VHfCu₂O₄ (P4/mmm, #123); PET-OMat-S (machine-learned potential); bulk modulus B 188 GPa
AlGaAs₂ (Pmn2₁, #31), lattice fixed to that of GaAlP₂; MACE-MPA-0+D3(BJ) (machine-learned potential); bulk modulus B 122 GPa
Hg₃SSeTe (P3m1, #156); Stillinger-Weber (force field); bulk modulus B 51 GPa
Mo₂CdCaO₈ (I4̄, #82); SevenNet-l3i5 (machine-learned potential); bulk modulus B 80 GPa
Ba2LaSbO6 (R-3); DFT-r2SCAN; bulk modulus B 128 GPa
Al4AsSb3 (R3m); DFT-PBEsol; bulk modulus B 57 GPa
Ga₂HgPb₂O₆ (R3̄m, #166); MACE-MPA-0 (machine-learned potential); bulk modulus B 45 GPa
W3GeSi5 (Cm); SevenNet-l3i5 (machine-learned potential); bulk modulus B 219 GPa
PbGeSeTe (R3m); MACE-MPA-0 (machine-learned potential); bulk modulus B 30 GPa
MoTaN₂ (Pmm2, #25); PET-MAD-S 1.6 (machine-learned potential); bulk modulus B 246 GPa
cubic BaZrO3 (Pm-3m); DFT-PBEsol; bulk modulus B 163 GPa
NbPbO₃ (Pm3̄m, #221); DFT-PBE; bulk modulus B 178 GPa
Pb6Sn2Se7Te (Pm); PET-OMAD-S (machine-learned potential); bulk modulus B 47 GPa
B1 InN; DFT (LDA); bulk modulus B 185 GPa [observed: bulk modulus = 170 GPa (rocksalt)]
Bi5Sb3 (R3m); PW91; bulk modulus B 33 GPa
Cd₂Pb₆S₃Se₅ (Pm, #6); PET-OMAD-S (machine-learned potential); bulk modulus B 55 GPa